When LaMgCu₂Al (#119) is calculated with DFT (r2SCAN), the ΔEf is -0.24 eV atom⁻¹.

When BaPd₆Al₁₂ (#166) is calculated with DFT (r2SCAN), the ΔEf is -0.64 eV atom⁻¹.

When Zr₃N₂ (#164) is calculated with DFT (r2SCAN), the ΔEf is -1.54 eV atom⁻¹.

We ran DFT (r2SCAN) on ScMn₆GaSn₅ (#187) and found that its ΔEf is -0.18 eV atom⁻¹.

When Zr₄CoIr (#97) is calculated with DFT (r2SCAN), the ΔEf is -0.45 eV atom⁻¹.

We ran DFT (r2SCAN) on Rh3SnBi2 (Cmcm) and found that its ΔEf is -0.29 eV atom⁻¹.

We ran DFT (r2SCAN) on TaV5Mo2 (I4/mmm) and found that its ΔEf is -0.04 eV atom⁻¹.

When YbBiO4 (P2/c) is calculated with DFT (r2SCAN), the ΔEf is -2.02 eV atom⁻¹.

We ran DFT (r2SCAN) on BaPb₂AtF₅ (#129) and found that its ΔEf is -2.80 eV atom⁻¹.

When K3MgNp2O9 (P-3m1) is calculated with DFT (r2SCAN), the ΔEf is -2.67 eV atom⁻¹.

When La₃Pt₂Au₄ (#12) is calculated with DFT (r2SCAN), the ΔEf is -0.97 eV atom⁻¹.

We ran DFT (r2SCAN) on Ta₄NiPt (#124) and found that its ΔEf is -0.34 eV atom⁻¹.

When Cs5SbO4F2 (Amm2) is calculated with r²SCAN+rVV10, the ΔEf is -2.12 eV atom⁻¹.

We ran DFT (r2SCAN) on LaY2PdPt2Sn3 (Amm2) and found that its ΔEf is -1.10 eV atom⁻¹.

We ran r²SCAN+rVV10 on C4H18N2O9P2Zn (P-1) and found that its ΔEf is -0.96 eV atom⁻¹.

We ran r²SCAN+U on MgMn₃F₈ (#221) and found that its ΔEf is -3.11 eV atom⁻¹.